Crystal  Symmetry  Functional  Magnetic moment [μB/atom]
tetragonal TiZnAl2  P4/mmm  r2SCAN+rVV10  0.00